Calculated properties

| crystal | space group | system | method | remark | ionization potential [eV] |
|---|---|---|---|---|---|
| monoclinic BiLuO$_4$(021) surface | No. 15 | terminated by half a plane of O over half a plane of O and O, from the bulk band edges | HSE06 | - | 7.48 |
| monoclinic TiMnO$_4$(10$\bar{1}$) surface | No. 14 | terminated by 2 O over MnTi, from the bulk band edges | r2SCAN+U | - | 7.75 |
| orthorhombic Cd$_3$TeSe$_2$(010) surface | No. 43 | terminated by Se over Cd$_2$Te, from the bulk band edges | r2SCAN+rVV10 | - | 5.81 |
| monoclinic Cd$_3$Se$_2$S(010) surface | No. 9 | terminated by Cd$_2$SeS over Cd$_2$SeS, from the bulk band edges | HSE06 | - | 6.40 |
| triclinic Sn$_2$CaF$_6$(011) surface | No. 2 | terminated by SnF over F, F and CaF, from the bulk band edges | r2SCAN+rVV10 | - | 6.53 |
| orthorhombic InTb₃S₆ | Pnnm | (010)-oriented surface, Tb termination above S and S, from the bulk band edges | HSE06 | 4f levels left out | 5.40 |
| LaRhO3 | Pnma | (100) surface, ending in 2 O over La, from the bulk band edges | r2SCAN | - | 4.48 |
| monoclinic Sr$_2$VO$_9$P$_2$(010) surface | No. 9 | terminated by 2 O over Sr and P, from the bulk band edges | HSE06 | - | 6.79 |
| rhombohedral InScS$_2$(10$\bar{1}$10) surface | No. 166 | terminated by S over ScIn, from the bulk band edges | HSE06 | - | 4.60 |
| orthorhombic MgGaO$_4$B(102) surface | No. 62 | terminated by MgGa over MgGaO$_8$, from the bulk band edges | HSE06 | - | 7.92 |
| orthorhombic VAgCaO$_4$(010) surface | No. 62 | terminated by O over CaAgVO$_2$, from the bulk band edges | HSE06 | - | 7.13 |
| Ba2GeSe4 | P21/m | (10-1) surface, ending in Ba over Se, from the bulk band edges | HSE06 | - | 4.57 |